First-principles data

r²SCAN predicts that a Ca substitutional on Cu in CuAl₂ (space group #140) has a Ca magnetic moment of 0 Bohr magnetons, a V_rel of 27.9 Å^3, a minimum Ca-Cu distance of 2.58 Å and a minimum Ca-Al distance of 2.73 Å.